Computed values

When the band of the symmetric stretch of H bonded to two Si (one mode per cell) at the reacting site after the step Si2H6(g) → Si2H5* + H* (at the two atoms of one dimer (bare Si and bare Si)) on clean 2×1-reconstructed Si(001) surface (in-plane cell area of 2.4 nm²) is calculated with PBEsol (remark: not checked against measurements; the product may have lower forms; rough, from few k-points), the IR band intensity per simulation cell (sum over both field directions parallel to the surface) is 42 km/mol.